Hf3SiO8 [P-43m, no. 215] by DFT (r2SCAN) → wavenumber of the lowest-lying optical phonon at the Brillouin zone centre (negative if imaginary) 84.87 1/cm, average high-frequency dielectric constant 4.409, mean long-wavelength refractive index 2.100, birefringence (ne − no) 0.000
InPd3 [Pm-3m, no. 221], -1.6% axial strain in the [110] direction by hybrid DFT (HSE06) → wavenumber of the lowest-lying optical phonon at the Brillouin zone centre (negative if imaginary) 113.8 1/cm
SnAg2GeCl6 [R3, no. 146] by DFT-PBEsol → wavenumber of the lowest-lying optical phonon at the Brillouin zone centre (negative if imaginary) 30.92 1/cm, average high-frequency dielectric constant 4.543, mean long-wavelength refractive index 2.131, birefringence (ne − no) -0.055
CdCl2 [I-42d, no. 122] by DFT (r2SCAN) → wavenumber of the lowest-lying optical phonon at the Brillouin zone centre (negative if imaginary) 43.41 1/cm
AlAuS2 [C2/c, no. 15] by DFT-PBEsol → wavenumber of the lowest-lying optical phonon at the Brillouin zone centre (negative if imaginary) 54.66 1/cm
antiperovskite Mn4N by DFT (r2SCAN) → wavenumber of the lowest-lying optical phonon at the Brillouin zone centre (negative if imaginary) 188.6 1/cm
Hf2TiCN2 [I4mm, no. 107] by PET-OMAD-S (machine-learned potential) → wavenumber of the lowest-lying optical phonon at the Brillouin zone centre (negative if imaginary) 128.7 1/cm
AuRbKBr3F [Pm, no. 6] by SevenNet-l3i5 (machine-learned potential) → wavenumber of the lowest-lying optical phonon at the Brillouin zone centre (negative if imaginary) 29.00 1/cm
YMoN3 [Ama2] by DFT (r2SCAN) → wavenumber of the lowest-lying optical phonon at the Brillouin zone centre (negative if imaginary) 78.91 1/cm
DyLuO4 [Cm, no. 8] by SevenNet-0 (machine-learned potential) (remark: doubtful: it relaxed to a cell whose proportions differ from the given one's by over 8%) → wavenumber of the lowest-lying optical phonon at the Brillouin zone centre (negative if imaginary) 87.87 1/cm
CaBaS2O8 [R-3, no. 148] by DFT-PBEsol → wavenumber of the lowest-lying optical phonon at the Brillouin zone centre (negative if imaginary) 83.22 1/cm, average high-frequency dielectric constant 2.799, mean long-wavelength refractive index 1.673, birefringence (ne − no) -0.026
SrO [P63mc, no. 186], at the lattice parameters of BaO by DFT (r2SCAN) → wavenumber of the lowest-lying optical phonon at the Brillouin zone centre (negative if imaginary) 61.34 1/cm, average high-frequency dielectric constant 3.171, mean long-wavelength refractive index 1.781, birefringence (ne − no) 0.063; vs experiment: unstrained SrO (Fm-3m): refractive index = 1.87 (average index); unstrained SrO (rocksalt, Fm-3m): electronic permittivity = 3.46
Mg2Be2SeTe3 [P-4m2, no. 115] by MACE-MPA-0+D3(BJ) (machine-learned potential) → wavenumber of the lowest-lying optical phonon at the Brillouin zone centre (negative if imaginary) 23.98 1/cm
WLuO4 [Cmmm, no. 65] by PET-OMat-S (machine-learned potential) → wavenumber of the lowest-lying optical phonon at the Brillouin zone centre (negative if imaginary) 71.84 1/cm
Sc2ZrAlN [P4/mmm] by MACE-MPA-0 (machine-learned potential) → wavenumber of the lowest-lying optical phonon at the Brillouin zone centre (negative if imaginary) 137.1 1/cm
WMoSe2Te2 [P-6m2, no. 187] by rVV10 → wavenumber of the lowest-lying optical phonon at the Brillouin zone centre (negative if imaginary) 21.62 1/cm
V4TiZr [F-43m, no. 216] by DFT-PBEsol → wavenumber of the lowest-lying optical phonon at the Brillouin zone centre (negative if imaginary) 70.79 1/cm
HfSeTe [P-3m1, no. 164] by r²SCAN+D3(BJ) → wavenumber of the lowest-lying optical phonon at the Brillouin zone centre (negative if imaginary) 20.05 1/cm
MoSnGe2 [Pmc21, no. 26], at the lattice parameters of SnPbGe2 by DFT-PBEsol → wavenumber of the lowest-lying optical phonon at the Brillouin zone centre (negative if imaginary) 26.37 1/cm
MoSbBi [I4/mmm], at 1 GPa by rVV10 → wavenumber of the lowest-lying optical phonon at the Brillouin zone centre (negative if imaginary) 13.13 1/cm
Pt2TiSe6 [P-3m1, no. 164], at p = 4 GPa by rVV10 → wavenumber of the lowest-lying optical phonon at the Brillouin zone centre (negative if imaginary) 36.25 1/cm
IrAuO2 [P63/mmc, no. 194] by hybrid DFT (HSE06) → wavenumber of the lowest-lying optical phonon at the Brillouin zone centre (negative if imaginary) 37.22 1/cm
Ti3S3Se2Te [R3], on the lattice of Hf3S3Se2Te by r²SCAN+D3(BJ) → wavenumber of the lowest-lying optical phonon at the Brillouin zone centre (negative if imaginary) 81.80 1/cm
CdCu2GeSe3Te [Cm, no. 8], +0.5% axial strain in the [010] direction by DFT-PBEsol → wavenumber of the lowest-lying optical phonon at the Brillouin zone centre (negative if imaginary) 43.27 1/cm
Ti2LaCaO6 [R32, no. 155] by DFT-PBEsol → wavenumber of the lowest-lying optical phonon at the Brillouin zone centre (negative if imaginary) -39.15 1/cm
SnTl2ZnAs4 [I-42m, no. 121], at the lattice parameters of ZnTl2SnP4 by DFT (r2SCAN) → wavenumber of the lowest-lying optical phonon at the Brillouin zone centre (negative if imaginary) 23.04 1/cm
In2Cu4TiZr [P4/mmm, no. 123] by DFT-PBEsol → wavenumber of the lowest-lying optical phonon at the Brillouin zone centre (negative if imaginary) 53.81 1/cm, phonon-limited in-plane resistivity ρab at 300 K 19.51 uOhm cm, phonon-limited resistivity along the c axis at 300 K 18.55 uOhm cm, λe-ph 0.297, electronic MFP λe (T = 300 K) 7.009 nm
FeVF6 [R-3, no. 148] by DFT-PBEsol → wavenumber of the lowest-lying optical phonon at the Brillouin zone centre (negative if imaginary) 46.54 1/cm
AgAu3 [Pmm2, no. 25] by DFT-PBEsol → wavenumber of the lowest-lying optical phonon at the Brillouin zone centre (negative if imaginary) 47.55 1/cm
CsBC [P-6m2] by PET-OMat-S (machine-learned potential) → wavenumber of the lowest-lying optical phonon at the Brillouin zone centre (negative if imaginary) -45.56 1/cm
Rh4TiCd3 [P4/mmm, no. 123] by DFT (r2SCAN) → wavenumber of the lowest-lying optical phonon at the Brillouin zone centre (negative if imaginary) 66.56 1/cm
PtRh2LaB [P4/mmm, no. 123] by PET-OMat-S (machine-learned potential) → wavenumber of the lowest-lying optical phonon at the Brillouin zone centre (negative if imaginary) 69.70 1/cm